## MoO2Cl2* → MoO2Cl* + Cl* on I-precovered, Si-terminated tetragonal MoSi2(112) (5.6 I/nm²), 1.24 nm² cell
rev-vdW-DF2 results
remark: this method missed its lab check on clean surfaces' barriers; the surface itself rearranges; the layer rearranges into a higher form than its reference, and a lower one may exist; the search may have missed a lower arrangement of the layer; only an estimate, as no saddle converged; further bonds break past the saddle
intrinsic activation energy of the surface step, from the adsorbed reactant: 0.50 eV
ETS − E(gas-phase reactant): -1.18 eV
transition-state destabilisation relative to the clean surface, both energies referenced to the gas (positive = less stable): 1.59 eV